Computed values

Task: estimate the DFT-PBEsol result for wz-GaN with Hf and compensating vacancies on 12.5% and 4.17% of the cation lattice sites, respectively (stress-free, one quasi-random Ga40Hf6N48 cell, single domain) (remark: the same calculation in r2SCAN+rVV10 missed its lab check).
Answer: piezoelectric strain constant d33 6.5 pm/V, piezoelectric strain constant d31 -2.4 pm/V, piezoelectric strain constant d15 -3.1 pm/V and clamped-film piezoelectric coefficient d33,f along c 4.74 pm/V